Crystal; Symmetry; Theory; Result
Rb2KTlCl4; R-3m; hybrid DFT (HSE06); theoretical direct band gap 5.69 eV
Cs2Te3; Cmc21, #36; hybrid DFT (HSE06); "theoretical direct band gap 1.31 eV; theoretical E_g^SOC 1.15 eV"